tetragonal BaTiO3 (110)/CaO (100) was studied in r2SCAN+rVV10 with HSE06 band edges, where its barrier height for holes going from the film to the substrate equals -1.22 eV and its barrier height for electrons going from the substrate to the film equals -3.25 eV.
ZnAl2Te4 (100)/BaSnO3 (100) was studied in r2SCAN+rVV10 with HSE06 band edges, where its barrier height for holes going from the film to the substrate equals 0.131 eV and its barrier height for electrons going from the substrate to the film equals -0.257 eV.
AlN was studied in HSE06 hybrid DFT, where its calculated direct gap Eg^dir equals 5.60 eV. In experiments on it, the band gap is 6.2 eV (wurtzite, 300 K, direct).
Within r2SCAN+rVV10, RbLuS2 (0001) on a hexagonal ZnS (0001)A [4H polytype] substrate is found to have an interfacial work of separation of 0.255 J/m2, a closest atomic contact across the interface of 3.44 angstrom and an interfacial dipole shift of -2.68 eV.